Computed values

LaNi4Si (space group Cmmm) was studied in r²SCAN, where its E_f equals -0.5 eV atom⁻¹. HfPd9Sn2 (space group #123) was studied in r²SCAN, where its E_f equals -0.6 eV atom⁻¹. Within r²SCAN, MgV64Si31C32 (space group P-6m2) is found to have an E_f of -0.6 eV atom⁻¹. Within r²SCAN, Zr2TlC (space group #194) is found to have an E_f of -0.8 eV atom⁻¹. LaZn3Ge (space group Cmcm) was studied in r²SCAN, where its E_f equals -0.5 eV atom⁻¹. Within r2SCAN+D4, Ho2SiBr2 (space group #166) is found to have an E_f of -1.6 eV atom⁻¹. YPd3Al2 (space group #194) was studied in r2SCAN+rVV10, where its E_f equals -1.0 eV atom⁻¹. Nb13V26C26O (space group #148) (without spin polarization) was studied in r²SCAN, where its E_f equals -0.6 eV atom⁻¹. LiSc4Pd3Pt24 (space group #123) (without spin polarization) was studied in r²SCAN, where its E_f equals -0.6 eV atom⁻¹. Within r2SCAN+rVV10, Cs2MnF8 (space group Pnma) is found to have an E_f of -2.3 eV atom⁻¹. Ta5Ru3 (space group #65) was studied in r²SCAN, where its E_f equals -0.4 eV atom⁻¹. As measured, CaFeSi2O6 (C2/c) has a formation enthalpy of -2849.2 kJ/mol (hedenbergite, 298 K). hedenbergite (CaFeSi2O6) was studied in r2SCAN+U, where its E_f equals -2.9 eV atom⁻¹. Cu2ZnO4 (space group I41/amd) was studied in r²SCAN, where its E_f equals -0.9 eV atom⁻¹. MgRu15C64O64 (space group #12) was studied in r2SCAN+rVV10, where its E_f equals -0.7 eV atom⁻¹. When Ag9GaSe6 (phase not stated) is measured, the formation enthalpy is -413.1 kJ/mol (298 K, EMF). Within r²SCAN, argyrodite Ag9GaSe6 (space group #198) is found to have an E_f of -0.2 eV atom⁻¹. HfTe (space group R-3m) was studied in r2SCAN+rVV10, where its E_f equals -0.4 eV atom⁻¹. Within PBEsol, MgPd2Ag (space group #139) is found to have an E_f of -0.4 eV atom⁻¹. Within r²SCAN, Ca3Ga2Ge4O14 (space group C2) is found to have an E_f of -2.4 eV atom⁻¹. NdCuAl (space group #189) was studied in r²SCAN, where its E_f equals -0.4 eV atom⁻¹. Within HSE06, GaGeSbO6 (space group P42nm) is found to have an E_f of -1.7 eV atom⁻¹. Within r2SCAN+U, LiNiBO3 (space group #174) is found to have an E_f of -2.1 eV atom⁻¹. LiMg7 (space group P-6m2) was studied in r²SCAN, where its E_f equals 0.0 eV atom⁻¹. Within r²SCAN, α-AgVO3 (space group C2/c) is found to have an E_f of -1.9 eV atom⁻¹. Y2AuGe (space group #38) was studied in PBEsol, where its E_f equals -0.9 eV atom⁻¹.